DFT results

According to r²SCAN+rVV10, rubidium sodium zinc phosphide (RbNaZn2P2) (#51) has a magnetization M of 0.00 μB per atom.
At the DFT-r2SCAN level, InAlSiS4 (#23) shows a magnetization M of 0.00 μB per atom.
At the DFT-PBEsol level, ScTiTc2 intermetallic (#225) shows a magnetization M of 0.00 μB per atom.
At the DFT-r2SCAN level, BaPtCdIn2 intermetallic (#107) shows a magnetization M of 0.00 μB per atom.
At the DFT-r2SCAN level, AcAu intermetallic (#221) shows a magnetization M of 0.00 μB per atom.
According to DFT-r2SCAN, beta-HfF4 has a magnetization M of 0.00 μB per atom.
At the DFT-PBE level, magnesium gold germanide (MgAuGe) (#216) shows a magnetization M of 0.00 μB per atom.
At the DFT-r2SCAN level, scandium titanium rhodium phosphide (ScTiRh5P2) (#123) shows a magnetization M of 0.00 μB per atom.
According to r²SCAN+rVV10, niobium selenide (Nb2Se3) (#11) has a magnetization M of 0.00 μB per atom.
According to DFT-r2SCAN, Zn3SiO5 (R3m) has a magnetization M of 0.00 μB per atom.
At the r²SCAN+U level, lithium thallium iron fluoride (Li2TlFeF6) (#148) (remark: the magnetic order is undecided) shows a magnetization M of 0.00 μB per atom.
At the DFT-r2SCAN level, TiReMn (P-3m1) shows a magnetization M of 0.00 μB per atom.
According to DFT-r2SCAN, barium lead zirconium oxide (Ba2PbZrO6) (#148) has a magnetization M of 0.00 μB per atom.
At the DFT-r2SCAN level, Ho2Mg intermetallic (#63) (remark: 4f moments left out) shows a magnetization M of 0.00 μB per atom.
According to DFT-r2SCAN, lithium thallium fluoride (Li3TlF6) (#146) has a magnetization M of 0.00 μB per atom.
At the DFT-r2SCAN level, TlGe2I5 (#140) shows a magnetization M of 0.00 μB per atom.